First-principles data

Crystal & System & Functional & Remark & Combined IAO charge of all outer-sphere H2O molecules [e] \\
\hline
Cd(C3H4N2)2(H2O)4²⁺ (aq) & octahedral, singlet, ligand bound by 2 ring N, protonated at ring N ×2; ligand, in any protonation state: imidazole & ωB97M-V/SMD//B3LYP-D4 with 12 explicit outer waters & - & 0.54 \\
aqueous [Co(C7H3NO4)(H2O)3] & octahedral, quartet, ligand bound by 2 carboxyl O and 1 ring N; ligand, in any protonation state: dipicolinate & ωB97M-V/SMD//B3LYP-D4 with 12 explicit outer waters & - & -0.04 \\
Ce(CHO2)(H2O)7²⁺ (aq) & dodecahedral, doublet, ligand bound by 1 carboxyl O; ligand, in any protonation state: formate & ωB97M-V/SMD//B3LYP-D4 with 12 explicit outer waters & - & 0.55 \\
[Y(SO4)(OH)(H2O)6]⁰(aq) & dodecahedral, singlet, ligand bound by 1 sulfuryl O; ligand, in any protonation state: sulfate & ωB97M-V/SMD//B3LYP-D4 with 12 explicit outer waters & - & 0.06 \\
[Co(C2H3N3)2(H2O)4]³⁺(aq) & octahedral, singlet, ligand bound by 2 ring N, protonated at ring N ×2; ligand, in any protonation state: 1,2,4-triazole & ωB97M-V/SMD//B3LYP-D4 with 12 explicit outer waters & - & 0.76 \\
[Ce(C4H5O6)(H2O)6]³⁺(aq) & dodecahedral, singlet, ligand bound by 1 alcohol O and 1 carboxyl O, protonated at alcohol O and carboxyl O ×2; ligand, in any protonation state: L-tartrate & ωB97M-V/SMD//B3LYP-D4 with 12 explicit outer waters & - & 0.84 \\
Cr(NH2OH)(OH)(H2O)4²⁺ (aq) & octahedral, quartet, ligand bound by 1 O on N, protonated at amine N; ligand, in any protonation state: hydroxylamine & ωB97M-V/SMD//B3LYP-D4 with 12 explicit outer waters & - & 0.54 \\
Co(C4H5O6)(H2O)4²⁺ (aq) & octahedral, singlet, ligand bound by 1 alcohol OH and 1 carboxyl O, protonated at alcohol O, carboxyl O and coordinated alcohol O; ligand, in any protonation state: L-tartrate & ωB97M-V/SMD//B3LYP-D4 with 12 explicit outer waters & - & 0.81 \\
aqueous [Pb(H3SiO4)(OH)(H2O)2] & seesaw, singlet, ligand bound by 1 O, protonated at O ×3; ligand, in any protonation state: silicate & ωB97M-V/SMD//B3LYP-D4 with 12 explicit outer waters & - & 0.00 \\
[Ta(C6H12NO3)(OH)2]⁰(aq) & octahedral, singlet, ligand bound by 3 alcohol O and 1 amine N; ligand, in any protonation state: triethanolamine & ωB97M-V/SMD//B3LYP-D4 with 12 explicit outer waters & - & -0.19 \\
[TaO(HPO4)(OH)3(H2O)]2− in water & octahedral, singlet, ligand bound by 1 phosphoryl O, protonated at phosphoryl O; ligand, in any protonation state: phosphate & ωB97M-V/SMD//B3LYP-D4 with 12 explicit outer waters & - & -0.50 \\
aqueous-phase [CrF3(H2O)2]− & square pyramidal, quintet & ωB97M-V/SMD//B3LYP-D4 with 12 explicit outer waters & - & -0.20 \\
aqueous [NiBr2(H2O)4] & octahedral, triplet & ωB97M-V/SMD//B3LYP-D4 with 12 explicit outer waters & - & 0.16 \\
Ru(C2H8N2)2(OH)(H2O)²⁺ (aq) & octahedral, doublet, ligand bound by 4 amine N; ligand, in any protonation state: ethylenediamine & ωB97M-V/SMD//B3LYP-D4 with 12 explicit outer waters & - & 0.18 \\
[Ce(C10H12N2O8)(H2O)2]⁰(aq) & dodecahedral, singlet, ligand bound by 2 amine N and 4 carboxyl O; ligand, in any protonation state: ethylenediaminetetraacetate & ωB97M-V/SMD//B3LYP-D4 with 12 explicit outer waters & - & 0.01 \\
aqueous-phase [Cd(C6H4O2)(OH)(H2O)2]− & square pyramidal, singlet, ligand bound by 2 phenolic O; ligand, in any protonation state: catecholate & ωB97M-V/SMD//B3LYP-D4 with 12 explicit outer waters & - & -0.45 \\
aqueous [TaO(C6H4NO2)(OH)3]⁻ & octahedral, singlet, ligand bound by 1 carboxyl O and 1 ring N; ligand, in any protonation state: picolinate & ωB97M-V/SMD//B3LYP-D4 with 12 explicit outer waters & - & -0.26 \\
[La(C2H3O2)(OH)(H2O)7]⁺ in aqueous solution & capped square antiprismatic, singlet, ligand bound by 1 carboxyl O; ligand, in any protonation state: acetate & ωB97M-V/SMD//B3LYP-D4 with 12 explicit outer waters & - & 0.12 \\
[TeO2(C2H3O2)(OH)3]2− in water & octahedral, singlet, ligand bound by 1 carboxyl O; ligand, in any protonation state: acetate & ωB97M-V/SMD//B3LYP-D4 with 12 explicit outer waters & - & -0.60 \\
[Cr(C3H2O4)(OH)(H2O)3]⁰(aq) & octahedral, quartet, ligand bound by 2 carboxyl O; ligand, in any protonation state: malonate & ωB97M-V/SMD//B3LYP-D4 with 12 explicit outer waters & - & 0.08 \\
aqueous-phase [Pb(C2O4)(OH)(H2O)2]− & square pyramidal, singlet, ligand bound by 2 carboxyl O; ligand, in any protonation state: oxalate & ωB97M-V/SMD//B3LYP-D4 with 12 explicit outer waters & - & -0.35 \\
Sn(C3H4N2)2(H2O)3²⁺ (aq) & roughly square pyramidal, singlet, ligand bound by 2 ring N, protonated at ring N ×2; ligand, in any protonation state: pyrazole & ωB97M-V/SMD//B3LYP-D4 with 12 explicit outer waters & a structure keeps a stray imaginary mode & 0.43 \\
aqueous [Fe(C2H3N3)2(H2O)4]²⁺ & octahedral, quintet, ligand bound by 2 ring N, protonated at ring N ×2; ligand, in any protonation state: 1,2,4-triazole & ωB97M-V/SMD//B3LYP-D4 with 12 explicit outer waters & - & 0.32 \\